rhombohedral MgBe3S2Te2 (R3m) was studied in DFT (PBEsol), where its formation enthalpy equals -0.6 eV/atom.